Crystal, Symmetry, Method, Result, lab value
C4H24B2MgN4, P21212, r²SCAN+rVV10 shifted to the HSE06 gap, static index of refraction (electronic only) 1.59; ion-clamped dielectric constant 2.52; n(589 nm) 1.60; long-wavelength refractive-index anisotropy 0.008; refractive-index anisotropy at 589 nm 0.009; reciprocal dispersive power 60, -
Ba5(BO3)3F, Pnma, r²SCAN shifted to the HSE06 gap, static index of refraction (electronic only) 1.73; ion-clamped dielectric constant 2.98; n(589 nm) 1.75; long-wavelength refractive-index anisotropy 0.017; refractive-index anisotropy at 589 nm 0.018; reciprocal dispersive power 55, -
ZnFeO(PO4), Cc, r²SCAN+U shifted to the HSE06 gap, static index of refraction (electronic only) 1.85; ion-clamped dielectric constant 3.42; n(589 nm) 1.90; long-wavelength refractive-index anisotropy 0.171; refractive-index anisotropy at 589 nm 0.206; reciprocal dispersive power 21, -
MgCd2F6, P42/mnm, r²SCAN shifted to the HSE06 gap, static index of refraction (electronic only) 1.48; ion-clamped dielectric constant 2.20; n(589 nm) 1.49; long-wavelength refractive-index anisotropy 0.024; refractive-index anisotropy at 589 nm 0.025; reciprocal dispersive power 75, -
cubic rubidium lead trichloride, -, r²SCAN+rVV10 shifted to the HSE06 gap, static index of refraction (electronic only) 1.90; ion-clamped dielectric constant 3.60; n(589 nm) 2.01; direct optical absorption onset E_onset at 1 μm⁻¹ 2.67 eV; calculated E_onset − Eg 0.02 eV; direct optical absorption onset E_onset at 10 μm⁻¹ 3.52 eV, -
KGd2CuSe4, Cmcm, r²SCAN+rVV10 shifted to the HSE06 gap, static index of refraction (electronic only) 2.53; ion-clamped dielectric constant 6.42; n(589 nm) 2.80; long-wavelength refractive-index anisotropy 0.125; refractive-index anisotropy at 589 nm 0.119; direct optical absorption onset E_onset at 1 μm⁻¹ 2.09 eV, -
PbCrPaO6, P312, r²SCAN shifted to the HSE06 gap, static index of refraction (electronic only) 2.21; ion-clamped dielectric constant 4.87; n(589 nm) 2.28; long-wavelength refractive-index anisotropy 0.088; refractive-index anisotropy at 589 nm 0.109; reciprocal dispersive power 20, -
K2HgSnI4, C2/m, r²SCAN+rVV10 shifted to the HSE06 gap, static index of refraction (electronic only) 2.21; ion-clamped dielectric constant 4.90; n(589 nm) 2.37; long-wavelength refractive-index anisotropy 0.048; refractive-index anisotropy at 589 nm 0.054; direct optical absorption onset E_onset at 1 μm⁻¹ 2.89 eV, -
cinnabar-type mercury selenide, P3221, r²SCAN+rVV10 shifted to the HSE06 gap, static index of refraction (electronic only) 3.13; ion-clamped dielectric constant 9.83; n(589 nm) 3.63; long-wavelength refractive-index anisotropy 0.263; refractive-index anisotropy at 589 nm 0.407; direct optical absorption onset E_onset at 1 μm⁻¹ 1.63 eV, "HgSe (F-43m): refractive index = 3.46 (at 589 nm); HgSe (zincblende, F-43m): electronic permittivity = 15.9"
Nb2Se9, P-1, r²SCAN+rVV10 shifted to the HSE06 gap, static index of refraction (electronic only) 3.04; ion-clamped dielectric constant 9.27; n(589 nm) 3.69; long-wavelength refractive-index anisotropy 0.517; refractive-index anisotropy at 589 nm 1.275; direct optical absorption onset E_onset at 1 μm⁻¹ 1.56 eV, -
cobalt(III) phosphate, I-4, r²SCAN+U shifted to the HSE06 gap, static index of refraction (electronic only) 1.74; ion-clamped dielectric constant 3.03; n(589 nm) 1.83; long-wavelength refractive-index anisotropy 0.038; refractive-index anisotropy at 589 nm 0.041; reciprocal dispersive power 9.0, -
SrCaMgSbAs, Cmc21, r²SCAN+rVV10 shifted to the HSE06 gap, static index of refraction (electronic only) 2.89; ion-clamped dielectric constant 8.35; n(589 nm) 3.43; long-wavelength refractive-index anisotropy 0.084; refractive-index anisotropy at 589 nm 0.173; direct optical absorption onset E_onset at 1 μm⁻¹ 1.98 eV, -
C24H16N8O12, P-1, r²SCAN+rVV10 shifted to the HSE06 gap, static index of refraction (electronic only) 1.82; ion-clamped dielectric constant 3.33; n(589 nm) 1.89; long-wavelength refractive-index anisotropy 0.579; refractive-index anisotropy at 589 nm 0.659; reciprocal dispersive power 16, -
CsLi7(P2O7)2, P-1, r²SCAN shifted to the HSE06 gap, static index of refraction (electronic only) 1.55; ion-clamped dielectric constant 2.40; n(589 nm) 1.56; long-wavelength refractive-index anisotropy 0.009; refractive-index anisotropy at 589 nm 0.009; reciprocal dispersive power 82, -
Na2ZrGeTe4, P2/m, r²SCAN+rVV10 shifted to the HSE06 gap, static index of refraction (electronic only) 3.59; ion-clamped dielectric constant 12.9; n(589 nm) 2.60; long-wavelength refractive-index anisotropy 0.998; refractive-index anisotropy at 589 nm 1.172; direct optical absorption onset E_onset at 1 μm⁻¹ 1.15 eV, -
ErYCu2O4, P-3m1, r²SCAN shifted to the HSE06 gap, static index of refraction (electronic only) 2.06; ion-clamped dielectric constant 4.24; n(589 nm) 2.14; long-wavelength refractive-index anisotropy 0.147; refractive-index anisotropy at 589 nm 0.189; reciprocal dispersive power 17, -
KAgMoBr6, C2/c, r²SCAN+U+rVV10 shifted to the HSE06 gap, static index of refraction (electronic only) 2.30; ion-clamped dielectric constant 5.27; n(589 nm) 1.89; long-wavelength refractive-index anisotropy 0.518; refractive-index anisotropy at 589 nm 0.436; direct optical absorption onset E_onset at 1 μm⁻¹ 0.73 eV, -
BaLa2In2Se7, Pbam, r²SCAN+rVV10 shifted to the HSE06 gap, static index of refraction (electronic only) 2.75; ion-clamped dielectric constant 7.57; n(589 nm) 3.08; long-wavelength refractive-index anisotropy 0.024; refractive-index anisotropy at 589 nm 0.075; direct optical absorption onset E_onset at 1 μm⁻¹ 1.90 eV, -
Ba2MnV2O8(OH), P21/m, r²SCAN+U shifted to the HSE06 gap, static index of refraction (electronic only) 1.98; ion-clamped dielectric constant 3.91; n(589 nm) 2.03; long-wavelength refractive-index anisotropy 0.089; refractive-index anisotropy at 589 nm 0.092; direct optical absorption onset E_onset at 1 μm⁻¹ 3.01 eV, -
C14H14N4S4, C2/c, r²SCAN+rVV10 shifted to the HSE06 gap, static index of refraction (electronic only) 1.86; ion-clamped dielectric constant 3.46; n(589 nm) 1.91; long-wavelength refractive-index anisotropy 0.202; refractive-index anisotropy at 589 nm 0.233; reciprocal dispersive power 22, -
C12H8Br2CoN4, Pnnm, r²SCAN+rVV10 shifted to the HSE06 gap, static index of refraction (electronic only) 1.80; ion-clamped dielectric constant 3.23; n(589 nm) 1.85; long-wavelength refractive-index anisotropy 0.294; refractive-index anisotropy at 589 nm 0.320; reciprocal dispersive power 21, -
K2SnSi6O15, P-1, r²SCAN shifted to the HSE06 gap, static index of refraction (electronic only) 1.56; ion-clamped dielectric constant 2.43; n(589 nm) 1.57; long-wavelength refractive-index anisotropy 0.009; refractive-index anisotropy at 589 nm 0.009; reciprocal dispersive power 77, -
K2TlVTe4, I-42m, r²SCAN+rVV10 shifted to the HSE06 gap, static index of refraction (electronic only) 2.85; ion-clamped dielectric constant 8.12; n(589 nm) 4.40; long-wavelength refractive-index anisotropy 0.618; refractive-index anisotropy at 589 nm 2.559; direct optical absorption onset E_onset at 1 μm⁻¹ 1.56 eV, -
Mo3Te2Se4, P3m1, r²SCAN+rVV10 shifted to the HSE06 gap, static index of refraction (electronic only) 3.71; ion-clamped dielectric constant 13.8; n(589 nm) 4.27; long-wavelength refractive-index anisotropy 0.853; refractive-index anisotropy at 589 nm 0.998; direct optical absorption onset E_onset at 1 μm⁻¹ 1.50 eV, -
Ba3Sn2P4, C2/c, r²SCAN+rVV10 shifted to the HSE06 gap, static index of refraction (electronic only) 3.56; ion-clamped dielectric constant 12.7; n(589 nm) 3.16; long-wavelength refractive-index anisotropy 0.759; refractive-index anisotropy at 589 nm 0.556; direct optical absorption onset E_onset at 1 μm⁻¹ 0.46 eV, -
Rb3MgCd2Br9, P-3m1, r²SCAN+rVV10 shifted to the HSE06 gap, static index of refraction (electronic only) 1.85; ion-clamped dielectric constant 3.42; n(589 nm) 1.91; long-wavelength refractive-index anisotropy 0.001; refractive-index anisotropy at 589 nm 0.003; direct optical absorption onset E_onset at 1 μm⁻¹ 3.06 eV, -
Na4AlCr3O8, R-3m, r²SCAN+U shifted to the HSE06 gap, static index of refraction (electronic only) 1.87; ion-clamped dielectric constant 3.49; n(589 nm) 1.90; long-wavelength refractive-index anisotropy 0.123; refractive-index anisotropy at 589 nm 0.135; reciprocal dispersive power 38, -
Rb5I3Br2, C2/m, r²SCAN+rVV10 shifted to the HSE06 gap, static index of refraction (electronic only) 1.67; ion-clamped dielectric constant 2.78; n(589 nm) 1.70; long-wavelength refractive-index anisotropy 0.002; refractive-index anisotropy at 589 nm 0.003; reciprocal dispersive power 30, -
6H-lead(II) iodide, P3m1, r²SCAN+rVV10 shifted to the HSE06 gap, static index of refraction (electronic only) 2.46; ion-clamped dielectric constant 6.05; n(589 nm) 2.66; long-wavelength refractive-index anisotropy 0.040; refractive-index anisotropy at 589 nm 0.058; reciprocal dispersive power 9.7, "PbI2 (P-3m1): refractive index = 2.7, electronic permittivity = 5.9 (along c, infrared reflectivity)"
BaCu2(PO4)2, P-1, r²SCAN shifted to the HSE06 gap, static index of refraction (electronic only) 1.77; ion-clamped dielectric constant 3.12; n(589 nm) 1.80; long-wavelength refractive-index anisotropy 0.118; refractive-index anisotropy at 589 nm 0.141; reciprocal dispersive power 31, -
Tl4CeS4, C2/m, r²SCAN+rVV10 shifted to the HSE06 gap, static index of refraction (electronic only) 2.85; ion-clamped dielectric constant 8.14; n(589 nm) 3.29; long-wavelength refractive-index anisotropy 0.056; refractive-index anisotropy at 589 nm 0.095; direct optical absorption onset E_onset at 1 μm⁻¹ 1.93 eV, -
potassium barium phosphate, Pnma, r²SCAN shifted to the HSE06 gap, static index of refraction (electronic only) 1.66; ion-clamped dielectric constant 2.74; n(589 nm) 1.67; long-wavelength refractive-index anisotropy 0.008; refractive-index anisotropy at 589 nm 0.008; reciprocal dispersive power 69, -